First-principles data

Formula  Space group  System  Functional  Remark  Result
trigonal AsKS$_{2}$Sm$_{2}$  P$\bar{3}$m1  -  hybrid DFT (HSE06)  4f levels left out  calculated smallest valence-to-conduction band separation at the same k-point 2.04 eV; calculated band gap with SOC 1.12 eV
cubic Al$_{3}$Si  Pm$\bar{3}$m  (110) surface plane  DFT (r2SCAN)  -  work function Φ 4.22 eV
tetragonal Br$_{3}$K$_{3}$SrTe  P4/mmm  -  hybrid DFT (HSE06)  -  calculated band gap 3.21 eV
MgPtCdGa  P-3m1  (0001) surface  DFT (r2SCAN)  -  surface energy σ 0.98 J/m²
monoclinic LaMoS$_{12}$Ta$_{3}$W$_{2}$  P2$_{1}$/m  gap: HSE06, wavelength: 343, thickness: 500  an independent-particle absorption spectrum with spin-orbit coupling (r²SCAN, with HSE06's shift)  -  calculated blueshift of the optical absorption onset from the electronic band gap, spin–orbit effects included 0.26 eV; real part of the complex refractive index at 343 nm including spin-orbit effects 3.03; Δn (343 nm, with SOC) 0.137
ZrWSi  Pnma  -  DFT (r2SCAN)  -  cell volume per atom 16.8 Å³ per atom
Cd3ZnTe4  P-43m  -  G₀W₀@r²SCAN (with r²SCAN's spin-orbit coupling added)  -  calculated direct bandgap E$_{g}$,dir (G0W0 with SOC) 1.63 eV; calculated E$_{g}$,dir − E$_{g}$ (G0W0+SOC) 0.00 eV
rhombohedral HfNORb  R3m  -  r²SCAN+rVV10  -  B$_{0}$ 119 GPa
triclinic HfLu$_{7}$O$_{48}$SbW$_{11}$  P1  -  DFT (r2SCAN)  -  B$_{0}$ 92 GPa
ThCoSi3  I4mm  -  DFT (r2SCAN)  -  cell volume per atom 16.3 Å³ per atom
triclinic Ag$_{7}$CdGdSe$_{8}$Sn$_{3}$Te$_{4}$  P1  -  DFT (r2SCAN)  the magnetic order is undecided  total magnetic moment per atom 0.29 μ_B/atom
half-Heusler TiCoAs  F-43m  interstitial H  DFT (r2SCAN)  -  E$_{b}$ of one added H atom -1.68 eV; partial atomic volume of a single added H atom 3.7 Å^3; H-induced change in net cell magnetic moment (one atom added) 1 Bohr magnetons
chalcopyrite GaLiTe$_{2}$  -  (101) surface plane  DFT (r2SCAN)  -  surface energy σ 0.36 J/m²
tetragonal Al$_{2}$CuN$_{4}$V  I$\bar{4}$2m  -  DFT (r2SCAN)  -  cell volume per atom 10.7 Å³ per atom
rhombohedral LiO$_{3}$Pa  R$\bar{3}$m  (10$\bar{1}$1) surface plane  r²SCAN+rVV10  -  surface energy σ 1.08 J/m²
monoclinic Ge$_{2}$Li$_{4}$N$_{6}$Sr$_{3}$  Cm  -  hybrid DFT (HSE06)  -  calculated band gap 3.35 eV
wurtzite-derived Mg$_{2}$N$_{3}$P  -  -  DFT (r2SCAN)  -  modulus of elasticity in shear 94 GPa; elastic modulus (E) 237 GPa
orthorhombic B$_{2}$Ta$_{2}$W  Pmmn  (001) surface plane  RPBE  on (001), next to B and Ta  RPBE activation energy for N$_{2}$* dissociation 0.44 eV; E$_{TS}$ for N$_{2}$ dissociation in RPBE -1.31 eV; dissociative chemisorption energy of N$_{2}$ with fragments on neighbouring sites at the RPBE level -4.28 eV
rhombohedral N$_{4}$TiZr$_{3}$  R$\bar{3}$m  -  DFT (r2SCAN)  -  total magnetic moment per atom 0.00 μ_B/atom
Mg3Si4H4Br6  P-3m1  -  DFT (r2SCAN)  -  calculated band gap 2.43 eV
orthorhombic C$_{2}$Hf$_{3}$  Fddd  -  DFT (r2SCAN)  -  total magnetic moment per atom 0.00 μ_B/atom
triclinic Cs$_{8}$Fe$_{8}$O$_{48}$Si$_{15}$Sn  P1  -  r²SCAN+U  -  modulus of elasticity in shear 21 GPa; elastic modulus (E) 52 GPa
Hg3BeTe4  P-43m  interstitial H  r²SCAN+rVV10, against HSE06's band edges  -  donor CTL below the CB minimum 0.16 eV; acceptor energy level E$_{A}$ measured from the top of the valence band 0.77 eV; trap depth of the deepest defect level, relative to the nearest band edge 0.16 eV; formation energy of H_i⁺ at the VBM 1.09 eV
orthorhombic BrLaTe  Pnma  -  DFT (r2SCAN)  -  r2SCAN electronic dielectric constant 5.79